r2SCAN meta-GGA run on Pb₂TiVO₆ (I4mm, no. 107) finished: ρ = 7.52 g/cm3, decomposition energy (negative if stable) = 14 meV per atom, cohesive energy = 5.54 eV/atom
phonons alone in PBEsol, at 300 K run on CaLa2Si2S2 (R-3m) finished: electron mean free path at room temperature = 9.9 nm
r2SCAN meta-GGA run on FeZn3 (Pm-3m) finished: shear modulus μ = 58 GPa, Young's modulus = 149 GPa
r2SCANh run on Cs2RbHf3Ge3SbO16 (Pc) finished: calculated Eg = 5.2 eV
r2SCAN meta-GGA run on rock-salt zirconium monophosphide finished: shear modulus μ = 84 GPa, Young's modulus = 210 GPa
r2SCAN+rVV10 run on AlSb (aluminum antimonide) (Cm, no. 8), (111) surface plane finished: surface formation energy = 0.6 J m⁻²
strained cells' levels (r2SCAN, without spin-orbit coupling) run on PbS₂ (lead(IV) sulfide) (P2, no. 3), temperature: 300, bands: hse06, carriers: holes, doping: 19 finished: DP constant for holes = 3.0 eV
Boltzmann equation in r2SCAN run on baddeleyite-type scandium oxyfluoride, temperature: 300 finished: isotropic average of the lattice thermal conductivity at room temperature at the r2SCAN level = 8 W m-1 K-1, lattice thermal conductivity along the least conductive direction at room temperature (BTE, r2SCAN) = 6.45 W m-1 K-1, lattice thermal conductivity anisotropy ratio κ_max/κ_min at room temperature (BTE, r2SCAN) = 1.46, average phonon broadening relative to mode frequency at room temperature from the BTE with the r2SCAN functional = 1.86 %, fraction of the phonon thermal conductivity carried by interband tunneling at room temperature (r2SCAN BTE) = 6.94 %